Computed values

Li$_2$GeVO$_5$ (P4/nmm, #129) by r2SCAN+U => magnetization M 0.00 Bohr magnetons per atom
Ba$_4$Rh$_3$O$_{10}$ (P2$_1$/c, #14) by DFT (r2SCAN) => magnetization M 0.18 Bohr magnetons per atom
VCr2Ga2 (C2/m) by DFT (r2SCAN) => magnetization M 0.00 Bohr magnetons per atom
Bi$_2$CuO$_4$ (I4cm, #108) by r2SCAN+U => magnetization M 0.00 Bohr magnetons per atom
CaAmV$_2$O$_8$ (I$\bar{4}$m2, #119) by DFT (r2SCAN) => magnetization M 0.42 Bohr magnetons per atom
Ac$_6$CrGe$_2$S$_{14}$ (P1, #1) by r2SCAN+rVV10 => magnetization M 0.00 Bohr magnetons per atom
CsTiGeI$_6$ (C2, #5) by r2SCAN+U+rVV10 => magnetization M 0.11 Bohr magnetons per atom
Tl$_2$SrUS$_4$ (P2/m, #10) by r2SCAN+rVV10 => magnetization M 0.00 Bohr magnetons per atom
Na$_3$Li$_2$UO$_6$ (C2/m, #12) by DFT (r2SCAN) => magnetization M 0.08 Bohr magnetons per atom
NaBa$_3$RuO$_6$ (R$\bar{3}$c, #167) by DFT (r2SCAN) => magnetization M 0.00 Bohr magnetons per atom
Sr$_6$CuRu$_2$O$_{12}$ (C2/m, #12) by DFT (r2SCAN) => magnetization M 0.00 Bohr magnetons per atom
Eu$_2$VSbO$_7$ (Ima2, #46) by DFT (r2SCAN) => magnetization M 1.27 Bohr magnetons per atom
FeAu$_2$ (C2/m, #12) by DFT (r2SCAN) => magnetization M 0.00 Bohr magnetons per atom
MnCrSnCl$_6$ (Cc, #9) by r2SCAN+U+rVV10 => magnetization M 0.00 Bohr magnetons per atom
Ac2CuGaO6 (P4/mmm) by DFT (r2SCAN) => magnetization M 0.00 Bohr magnetons per atom
CoIr$_5$Ga$_4$ (P4/mmm, #123) by DFT (r2SCAN) => magnetization M 0.27 Bohr magnetons per atom